crystal & space group & functional & ΔH$_{f}$ [eV per atom] \\
\hline
Al$_{3}$B$_{2}$N$_{4}$P & Imm2, No. 44 & DFT-PBEsol & -0.91 \\
Al$_{4}$Se$_{3}$S$_{3}$ & Cm, No. 8 & HSE06+D3(BJ) & -1.14 \\